Simulation summary

Within r2SCAN+U, SrMnO$_{2}$(SO$_{4}$) (P$\bar{1}$) is found to have a density of 3.79 g/cm³, an energy relative to competing phases of 78 meV atom⁻¹ and a density of states at the Fermi level of 0.10 per eV per atom.

ThNi2Ir3 (P6/mmm) was studied in r²SCAN, where its density equals 16.01 g/cm³, its energy relative to competing phases equals -33 meV atom⁻¹, its E$_{coh}$ per atom equals 6.68 eV per atom and its density of states at the Fermi level equals 0.67 per eV per atom.

Within r²SCAN, MnCoP (Pnma) is found to have a density of 7.10 g/cm³, an E$_{coh}$ per atom of 4.41 eV per atom and a density of states at the Fermi level of 0.29 per eV per atom.

ScZr3N5 (R3) (no spin) was studied in r²SCAN, where its density equals 6.25 g/cm³ and its E$_{coh}$ per atom equals 6.69 eV per atom.

Within r²SCAN, CrB-type NbB (Cmcm) is found to have a density of 7.54 g/cm³, an energy relative to competing phases of -49 meV atom⁻¹, an E$_{coh}$ per atom of 7.16 eV per atom and a density of states at the Fermi level of 0.23 per eV per atom. When it is measured, the density is 7.6 g/cm³ (orthorhombic, calculated from the unit cell).

Within r2SCAN+rVV10, Gd$_{2}$SnO$_{5}$ (Cm) is found to have a density of 7.69 g/cm³, an energy relative to competing phases of 60 meV atom⁻¹ and an E$_{coh}$ per atom of 6.38 eV per atom.

Within r2SCAN+rVV10, CuC (Cmcm) is found to have a density of 5.95 g/cm³, an energy relative to competing phases of 757 meV atom⁻¹, an E$_{coh}$ per atom of 5.16 eV per atom and a density of states at the Fermi level of 0.34 per eV per atom. In the lab, CuC (face-centered tetragonal, CaC2-like) shows a density of 4.62 g/cm³ (pycnometry).

CoScVS$_{4}$ (C2/m) was studied in r2SCAN+rVV10, where its density equals 3.77 g/cm³, its energy relative to competing phases equals 59 meV atom⁻¹ and its E$_{coh}$ per atom equals 5.11 eV per atom.

Within r²SCAN, RaHfO$_{3}$ (Pm$\bar{3}$m) is found to have a density of 10.01 g/cm³, an energy relative to competing phases of -55 meV atom⁻¹ and an E$_{coh}$ per atom of 6.84 eV per atom.

Ag$_{3}$InHfO$_{5}$ (Cmc2$_{1}$) was studied in r²SCAN, where its density equals 7.73 g/cm³, its energy relative to competing phases equals 59 meV atom⁻¹ and its E$_{coh}$ per atom equals 4.78 eV per atom.

Within r²SCAN, YMn2Co (F-43m) is found to have a density of 6.20 g/cm³, an energy relative to competing phases of 234 meV atom⁻¹, an E$_{coh}$ per atom of 3.76 eV per atom and a density of states at the Fermi level of 0.70 per eV per atom.

Ta (Pm-3n) (no spin) was studied in r²SCAN, where its density equals 16.24 g/cm³, its E$_{coh}$ per atom equals 7.94 eV per atom and its density of states at the Fermi level equals 0.479 per eV per atom. In the lab, Ta (Im-3m) shows a cohesive energy of 782 kJ/mol (atomisation enthalpy). In the lab, Ta (cubic, Im-3m) shows a density of 16.6 g/cm³.

Within r²SCAN, CrGa (R-3m) is found to have a density of 6.76 g/cm³, an energy relative to competing phases of 108 meV atom⁻¹, an E$_{coh}$ per atom of 3.18 eV per atom and a density of states at the Fermi level of 0.34 per eV per atom.

TiMo2Fe2Ru4Zn2Sb (I4/mmm) was studied in r²SCAN, where its density equals 9.95 g/cm³, its energy relative to competing phases equals 110 meV atom⁻¹, its E$_{coh}$ per atom equals 4.80 eV per atom and its density of states at the Fermi level equals 0.32 per eV per atom.

Within r²SCAN, CaO (F-43m) is found to have a density of 2.63 g/cm³ and an E$_{coh}$ per atom of 5.43 eV per atom. Experimentally, CaO (Fm-3m) has a cohesive energy of 253.9 kcal/mol (experimental atomization energy per formula unit). Experimentally, CaO (cubic, Fm-3m) has a density of 3.34 g/cm³ (298 K).

ZnPdV2O6 (P1) was studied in r2SCAN+U, where its density equals 5.71 g/cm³, its energy relative to competing phases equals 58 meV atom⁻¹ and its density of states at the Fermi level equals 0.09 per eV per atom.